DFT results

According to PBE, a theta-Al$_{2}$O$_{3}$(100) slab (11.6 Å film) has an electron affinity of 2.68 eV. Experiment gives Al2O3 (amorphous) an electron affinity of 3 eV.

According to LDA, an ordered CdSe$_{0.5}$Te$_{0.5}$(11$\bar{2}$0) slab (P3m1) (11.0 Å film) has an electron affinity of 4.40 eV.

According to HSE06, V$_{Se}^{0}$ (next to 1 Hf and 2 Zr) in a sheet of Hf$_{2}$ZrS$_{3}$Se$_{3}$ (27-atom cell) (remark: doubtful: the k-mesh, or the interpolation on it, may be too coarse) has an electron affinity of 4.66 eV.

According to PBEsol, P$_{As}$ in a sheet of WAsBr (under +2% of biaxial strain in its plane, 1 in 12) (remark: doubtful) has an electron affinity of 5.14 eV.

At the rSCAN level, a ZrO$_{2}$(100) slab (P4$_{2}$/nmc) (9.0 Å film) shows an electron affinity of 1.90 eV. When ZrO2 (phase not stated) is measured, the electron affinity is 2.5 eV.

According to HSE06@PBE, a GaAlSe$_{3}$(010) slab (Cm) (7.6 Å film) has an electron affinity of 4.07 eV.

According to PBE+D3(BJ), a cubic Ag$_{2}$O(111) slab (Pn$\bar{3}$m) (5.4 Å film) has an electron affinity of 4.58 eV.

At the PBEsol level, a CdCl$_{2}$(001) slab (Pnnm) (7.8 Å film) shows an electron affinity of 4.78 eV.

According to HSE06@PBE, the (001) surface of GeSiO4 (C2) (12.7 Å film) has an electron affinity of 4.38 eV.

According to PBE+D3(BJ), a sheet of β-MgCl2 (P-3m1) (4 layers) has an electron affinity of 2.33 eV.

At the r2SCAN level, an ordered Ga$_{0.4}$In$_{0.6}$As(11$\bar{2}$0) slab (R3m) (4.2 Å film) shows an electron affinity of 3.56 eV.

According to PBEsol, an ordered Ga$_{0.5}$Al$_{0.5}$Sb(11$\bar{2}$0) slab (P3m1) (8.8 Å film) has an electron affinity of 4.02 eV.